Simulation summary

Compound, Space group, Case, Method, Average volume per atom [Å³/atom]
Sr2SeSO6, P-1, "m/n superlattice, m = 2, n = 2", MACE-MPA-0 (machine-learned potential), 15.6
HgZnSeTe, P3m1, -, Stillinger-Weber (force field), 28.2
Ag2GaAlS4, I-4, -, DFT-PBEsol, 20.8
PbGeSn2S2Se2, P4/mmm, "m/n superlattice, m = 3, n = 3", DFT-PBE, 26.2
WMoS4, P-6m2, -, rev-vdW-DF2, 18.0
CsSnClIBr, Pmmm, "m/n superlattice, m = 1, n = 1", SevenNet-l3i5 (machine-learned potential), 41.4
B2AsSb, R3m, -, PET-OMAD-S (machine-learned potential), 15.7
SiGeO4, Pmma, "m/n superlattice, m = 2, n = 2", DFT (LDA), 18.8